r²SCAN+rVV10 gives Y-site In (In_Y) in ThSi2-type yttrium disilicide (1 of 10 replaced) a density of states N(E) averaged over approximately EF ± 0.4 eV of 0.419 states/eV per atom.